| Formula | Symmetry | Functional | Result |
|---|---|---|---|
| NiGa(BO3)2 | P-1 | r²SCAN+U | mean Bader basin volume (Ni) 7.6 Å³; mean Bader basin volume (Ga) 6.9 Å³; mean Bader basin volume (B) 1.4 Å³; mean Bader basin volume (O) 11.3 Å³ |
| Ta-Pd-Pt compound TaPd5Pt2 | Pbam, #55 | DFT-r2SCAN | mean Bader basin volume (Ta) 12.1 Å³; mean Bader basin volume (Pd) 14.9 Å³; mean Bader basin volume (Pt) 17.5 Å³ |
| BiAsTe3 | P2_1/m, #11 | r²SCAN+rVV10 | mean Bader basin volume (Bi) 27.1 Å³; mean Bader basin volume (As) 20.5 Å³; mean Bader basin volume (Te) 38.9 Å³ |
| Ca3Y4Se8 (calcium yttrium selenide) | C2/m, #12 | r²SCAN+rVV10 | mean Bader basin volume (Ca) 13.4 Å³; mean Bader basin volume (Y) 15.8 Å³; mean Bader basin volume (Se) 35.5 Å³ |
| ordered RhGe0.25Si0.75 | Pm, #6 | DFT-r2SCAN | mean Bader basin volume (Rh) 16.5 Å³; mean Bader basin volume (Ge) 13.0 Å³; mean Bader basin volume (Si) 11.0 Å³ |
| C8H12Br2O4 | P21/c | r²SCAN+rVV10 | mean Bader basin volume (C) 7.5 Å³; mean Bader basin volume (H) 6.3 Å³; mean Bader basin volume (O) 15.9 Å³; mean Bader basin volume (Br) 34.5 Å³ |
| Ba-Ni-Al compound BaNi2Al5 | Immm, #71 | DFT-r2SCAN | mean Bader basin volume (Ba) 25.4 Å³; mean Bader basin volume (Ni) 29.2 Å³; mean Bader basin volume (Al) 12.5 Å³ |
| CsK2ScF6 (cesium potassium scandium fluoride) | P2_1/c, #14 | DFT-r2SCAN | mean Bader basin volume (Cs) 36.4 Å³; mean Bader basin volume (K) 19.9 Å³; mean Bader basin volume (Sc) 8.1 Å³; mean Bader basin volume (F) 17.4 Å³ |
| CoHfTe2 (cobalt hafnium telluride) | Cmce, #64 | r²SCAN+rVV10 | mean Bader basin volume (Co) 13.4 Å³; mean Bader basin volume (Hf) 14.2 Å³; mean Bader basin volume (Te) 34.3 Å³ |
| C8H36N4O16P4 | P-1, #2 | r²SCAN+rVV10 | mean Bader basin volume (C) 8.7 Å³; mean Bader basin volume (H) 3.7 Å³; mean Bader basin volume (P) 3.4 Å³; mean Bader basin volume (O) 17.9 Å³; mean Bader basin volume (N) 11.5 Å³ |
| K2Cu(C2O4)2·4H2O | P2_1/c, #14 | r²SCAN+U+rVV10 | mean Bader basin volume (K) 18.9 Å³; mean Bader basin volume (Cu) 10.6 Å³; mean Bader basin volume (H) 1.9 Å³; mean Bader basin volume (C) 4.6 Å³; mean Bader basin volume (O) 16.5 Å³ |
| PrRuGe | P4/nmm | DFT-r2SCAN | mean Bader basin volume (Pr) 23.9 Å³; mean Bader basin volume (Ru) 18.4 Å³; mean Bader basin volume (Ge) 22.3 Å³ |
| BaSrCaWO6 | P222, #16 | DFT-r2SCAN | mean Bader basin volume (Ba) 22.5 Å³; mean Bader basin volume (Sr) 17.2 Å³; mean Bader basin volume (Ca) 10.9 Å³; mean Bader basin volume (W) 8.5 Å³; mean Bader basin volume (O) 14.1 Å³ |
| Tl2HfCl2F4 | C2/m, #12 | r²SCAN+rVV10 | mean Bader basin volume (Tl) 28.4 Å³; mean Bader basin volume (Hf) 10.3 Å³; mean Bader basin volume (Cl) 28.4 Å³; mean Bader basin volume (F) 15.8 Å³ |
| Ba2CoCuN | P4/mmm | DFT-r2SCAN | mean Bader basin volume (Ba) 26.7 Å³; mean Bader basin volume (Co) 19.5 Å³; mean Bader basin volume (Cu) 29.3 Å³; mean Bader basin volume (N) 14.3 Å³ |
| Co2MnSe6 (cobalt manganese selenide) | C2/m, #12 | r²SCAN+rVV10 | mean Bader basin volume (Co) 10.0 Å³; mean Bader basin volume (Mn) 9.9 Å³; mean Bader basin volume (Se) 24.1 Å³ |
| CaHfAsP | R3m, #160 | DFT-r2SCAN | mean Bader basin volume (Ca) 13.4 Å³; mean Bader basin volume (Hf) 13.8 Å³; mean Bader basin volume (As) 30.8 Å³; mean Bader basin volume (P) 29.2 Å³ |
| C7H6N4S3 | P2_1, #4 | r²SCAN+rVV10 | mean Bader basin volume (C) 8.5 Å³; mean Bader basin volume (H) 6.6 Å³; mean Bader basin volume (N) 13.7 Å³; mean Bader basin volume (S) 23.3 Å³ |
| Sr2Pd6CuSi (strontium palladium copper silicide) | C2/m, #12 | DFT-r2SCAN | mean Bader basin volume (Sr) 18.9 Å³; mean Bader basin volume (Pd) 22.3 Å³; mean Bader basin volume (Cu) 15.9 Å³; mean Bader basin volume (Si) 12.1 Å³ |
| RbK2InCl4 (rubidium potassium indium chloride) | P2/m, #10 | r²SCAN+rVV10 | mean Bader basin volume (Rb) 27.9 Å³; mean Bader basin volume (K) 21.3 Å³; mean Bader basin volume (In) 32.4 Å³; mean Bader basin volume (Cl) 37.8 Å³ |
| L12 ZrRh3 | Pm-3m, #221 | DFT-r2SCAN | mean Bader basin volume (Zr) 11.7 Å³; mean Bader basin volume (Rh) 16.3 Å³ |
| Sr2AgCl6 (strontium silver chloride) | P2_1/c, #14 | r²SCAN+rVV10 | mean Bader basin volume (Ag) 16.1 Å³; mean Bader basin volume (Sr) 18.3 Å³; mean Bader basin volume (Cl) 29.1 Å³ |
| Sr2ZrVO6 (strontium zirconium vanadium oxide) | P2_1/c, #14 | r²SCAN+U | mean Bader basin volume (Sr) 15.9 Å³; mean Bader basin volume (Zr) 9.7 Å³; mean Bader basin volume (V) 6.7 Å³; mean Bader basin volume (O) 13.1 Å³ |
| Sr3Ga2Si4 (strontium gallium silicide) | C2/m, #12 | DFT-r2SCAN | mean Bader basin volume (Sr) 19.7 Å³; mean Bader basin volume (Ga) 19.5 Å³; mean Bader basin volume (Si) 28.4 Å³ |